DFT results

HSE06 on r²SCAN+rVV10 geometries gives 5-layer WSe2 with AbA CaC AbA CaC AbA stacking (stacking order: bottom → top, anions: uppercase) (remark: not checked against measurements) a calculated band gap Eg of 1.6 eV. DFT (LDA) gives held-flat layered hexagonal Al0.75Sc0.25N with 6.25% O substituting on the anion sublattice and 2.08% charge-compensating vacancies on the cation sublattice (cell and ions relaxed to zero stress, single Al35Sc12N45O3 SQS cell) (remark: not checked against measurements) a ΔE relative to wurtzite of 74.4 meV per formula unit.